Calculated properties

Task: estimate the DFT-PBE result for ordered Cd₀.₄Zn₀.₆S₀.₈Se₀.₂ (112̄0) in R3m, no. 160 (4.0 Å thin film).
Answer: average nearest-neighbor distance ⟨d_NN⟩ 2.345 Å, extent of the slab's atomic coordinates along the surface normal 2.607 Å and smallest interatomic separation 2.265 Å

Q: What does DFT-PBE give for In1 N5 Sc2 Y2 (100) in C2/m, no. 12 (14.4 Å thin film)?
A: The average nearest-neighbor distance ⟨d_NN⟩ is 2.211 Å, the extent of the slab's atomic coordinates along the surface normal is 13.03 Å and the smallest interatomic separation is 2.017 Å.

Q: What does DFT-PBE give for C3 Nb1 Ta2 (001) in Immm, no. 71 (19.0 Å thin film)?
A: The average nearest-neighbor distance ⟨d_NN⟩ is 2.202 Å, the extent of the slab's atomic coordinates along the surface normal is 17.47 Å and the smallest interatomic separation is 2.095 Å.

Task: estimate the PBE+D3(BJ) result for a sheet of SnPtSe4 in C2/c (2 layers).
Answer: average nearest-neighbor distance ⟨d_NN⟩ 2.549 Å, vertical distance between the top and bottom atoms 8.642 Å and average spacing between neighboring layers 5.609 Å

Task: estimate the DFT-PBEsol result for B1 CdSe (110) (4.0 Å thin film).
Answer: average nearest-neighbor distance ⟨d_NN⟩ 2.585 Å, extent of the slab's atomic coordinates along the surface normal 2.366 Å and smallest interatomic separation 2.585 Å

Task: estimate the DFT-PBE result for ordered W₀.₅Mo₀.₅Si₂ (100) in Cmmm, no. 65 (6.8 Å thin film).
Answer: average nearest-neighbor distance ⟨d_NN⟩ 2.557 Å, extent of the slab's atomic coordinates along the surface normal 4.595 Å and smallest interatomic separation 2.524 Å

Q: What does DFT-PBE give for C2 Si1 W1 (112̄0) in P6₃mc, no. 186 (4.7 Å thin film)?
A: The average nearest-neighbor distance ⟨d_NN⟩ is 1.881 Å, the extent of the slab's atomic coordinates along the surface normal is 3.220 Å and the smallest interatomic separation is 1.823 Å.

Task: estimate the DFT-PBE result for ordered Ge₀.₅Si₀.₅C (112̄0) in R3m, no. 160 (7.9 Å thin film).
Answer: average nearest-neighbor distance ⟨d_NN⟩ 1.712 Å, extent of the slab's atomic coordinates along the surface normal 6.871 Å and smallest interatomic separation 1.349 Å

Q: What does DFT-PBEsol give for the (10-10) surface of InAlO3 in P63/mmc (8.5 Å film)?
A: The average nearest-neighbor distance ⟨d_NN⟩ is 1.906 Å, the extent of the slab's atomic coordinates along the surface normal is 7.670 Å and the smallest interatomic separation is 1.751 Å.

Task: estimate the DFT-PBE result for Ta2 Ti1 W3 (100) in P2/m, no. 10 (5.6 Å thin film).
Answer: average nearest-neighbor distance ⟨d_NN⟩ 2.615 Å, extent of the slab's atomic coordinates along the surface normal 4.224 Å and smallest interatomic separation 2.495 Å

Q: What does DFT-PBE give for Ag1 I1 O4 (110) in I4̄2m, no. 121 (11.1 Å thin film)?
A: The average nearest-neighbor distance ⟨d_NN⟩ is 1.897 Å, the extent of the slab's atomic coordinates along the surface normal is 9.947 Å and the smallest interatomic separation is 1.799 Å.

Task: estimate the DFT-PBEsol result for C2 Sc1 Ta1 (112̄0) in R3̄m, no. 166 (6.3 Å thin film).
Answer: average nearest-neighbor distance ⟨d_NN⟩ 2.090 Å, extent of the slab's atomic coordinates along the surface normal 4.699 Å and smallest interatomic separation 2.026 Å